DFT results

near-interface V_O for SiO2 on the polar c-plane faces of 4H-SiC, 5.2 Å into the amorphous SiO2 from interface 1, the Si face, (0001), of 4H-SiC against SiO2, total charge 0, reaction: Si-Si + NH3 → Si-NH2 + H-Si by HISS (remark: one path at one site in one model; an end point may not be fully relaxed; the path dips below its start; the reactants have a lower arrangement; not checked against measurements) → relative energy of the initial state (zero: separated neutral site and NH3 gas molecule) 0.23 eV
a regular Si-O bond near the interface of SiO2 on Si0.75Ge0.25(001) strained to Si, 0.8 Å into the amorphous SiO2 from interface 1, total charge 0, reaction: Si-O + NH3 → Si-NH2 + H-O by HSE06 (remark: one path at one site in one model; the bonds that change differ from those named; may include a change elsewhere in the stack; not checked against measurements) → relative energy of the initial state (zero: separated neutral site and NH3 gas molecule) 0.38 eV, transition-state energy, ETS, with the bare neutral site and NH3 in the gas phase as the energy zero 2.85 eV, final-state energy, EFS, with the bare neutral site and NH3 in the gas phase as the energy zero 2.44 eV